At the r²SCAN+rVV10//rev-vdW-DF2 level, Cp adsorbed on Si-terminated PtSi(011) (axes b < a < c) precovered with 15.8 Si per nm² (slab area 1.58 × 10⁻¹⁴ cm² per cell) (remark: the same calculation in rev-vdW-DF2 missed its lab check on clean surfaces; the search may have missed a lower arrangement of the layer) shows a formation energy (against CH4(g) and H2(g)) of 5.47 eV and a change in adsorption energy from the clean surface (positive if weaker) of 0.20 eV. According to DFT-r2SCAN, nitrogen vacancy near the Al₂O₃/Al₀.₂₅Ga₀.₇₅N(0001) interface (6.1 Å into the Al0.25Ga0.75N from interface 2, the N face, (000-1), of Al0.25Ga0.75N against Al2O3, total charge +1, reaction: the N vacancy + H2 → 2 H on its cations) (remark: one path at one site in one model; the H2 is bound to the site; the start was held apart, and is no minimum; a doubtful saddle; no saddle lies above both ends; not checked against measurements) has a forward barrier of 0.00 eV. At the LAK on r²SCAN geometries level, MgZnO₂ in space group Pmc2₁ doped to 2.6×10²¹ cm⁻³ with In on the Zn sublattice (12.5% of sites) (ordered alloy, neutral dopants in a periodic supercell, undoped r2SCAN lattice parameters, without SOC) (remark: not checked against measurements) shows a dopant scattering potential for electrons (rms matrix element times cell volume, between states 0.96 Å⁻¹ apart and 1.88 eV from the band edge) of 120 eV Å³. According to ωB97M-V//r²SCAN+rVV10, the reaction GaI* + Cl* + HI(g) → GaI2* + HCl(g) at a top Ga atom (originally bonded to 3 N and 2 Cl) on GaN(0001) with Cl at three quarters of a monolayer relative to the top Ga layer (periodic surface cell, 1.05 nm² in area) (remark: not checked against measurements; a state may be metastable; the polar slab has an unscreened field) has a reaction energy of the ligand's uptake of 3.45 eV.